Computed values

When an O atom (bonded to 1 In and 2 Ga; 2.74 Å from the defect) at interstitial H (charge -1; as H on metal; nearest metals Ga at 1.7 Å, Ga at 1.8 Å, Ga at 2.5 Å, In at 2.8 Å and Ga at 3.2 Å) in amorphous InGaZnO4 (cooled at 270 K/ps) is calculated with r²SCAN (remark: not checked against measurements; a learned potential made the glass; usually not the lowest form at this charge; includes a lasting rearrangement of the glass; without the cell's charged background, about 0.2 eV higher per unit of positive charge; with the core hole its sign may differ), the initial-state O 1s binding-energy shift (relative to its element's mean in the defect-free film) is -0.43 eV and the initial-state O 1s binding-energy shift (relative to the same atom without the defect) is -0.23 eV.